First-principles data

r2SCAN gives NiCuAu2 [Cmmm] a Ni-projected spin moment magnitude from a calculation with spin-orbit coupling of 0.49 μB.